According to DFT (r2SCAN), CuMn (P4/nmm) has a density of 7.61 g/cm3, a cohesive energy Ec of 3.62 eV atom⁻¹ and a density of states at the Fermi energy of 0.343 per eV per atom.
According to DFT (r2SCAN), Sb4Sr5V (R3) has a volume of 33.4 Å³ per atom.
At the DFT (r2SCAN) level, Sn2V2Zn (P3m1) shows a volume of 19.3 Å³ per atom.
At the DFT (r2SCAN) level, B18C3Tm (Imm2) shows a formation enthalpy of -0.21 eV atom⁻¹.
According to DFT (r2SCAN), BaPt5In2 (Pnma) has a formation enthalpy of -0.63 eV atom⁻¹.
According to DFT (r2SCAN), MgNiO3 (R-3) has a density of 4.69 g/cm3 and a cohesive energy Ec of 4.72 eV atom⁻¹.
According to r²SCAN+D4, Bi2PoSTe (P21/m) has a bulk modulus B of 29 GPa.
At the r²SCAN+rVV10 level, Mo2Se5 (P1) shows a formation enthalpy of -0.62 eV atom⁻¹.
At the r²SCAN+rVV10 level, CrP4Sn3 (P-1) shows a maximum local magnetic moment of 1.80 μB, a Js of 0.00 T, an absolute DOS spin polarization at EF of 0.00 % and an energy gain of the FM state over the most stable alternative spin configuration of -22.6 meV per magnetic atom.
At the DFT (r2SCAN) level, CaFeMgTe3 (P4mm) shows a magnetization M of 0.00 μ_B/atom.
At the DFT (r2SCAN) level, YGa3Ge (C2/m) shows a formation enthalpy of -0.41 eV atom⁻¹.
According to HSEsol, Cu4Li2Na4SiTe7 (C2221) has a formation enthalpy of -0.61 eV atom⁻¹.